low-density a-InGaZnO<sub>4</sub> (ρ = 4.75 g/cm³), In atom (with a share of the trapped electrons; neighbours O at 2.09, 2.11, 2.22 and 2.33 Å; nearest metal In at 2.86 Å; 2.14 Å from the defect) at an O vacancy (charge 0; the missing O was bonded to 3 In; nearest metals In at 1.9 Å, In at 2.1 Å, In at 2.4 Å, Ga at 3.3 Å and Ga at 3.6 Å) by DFT-r2SCAN (remark: a learned potential made the glass) -> additional s electron count in the atom's sphere compared with its defect-free value 0.09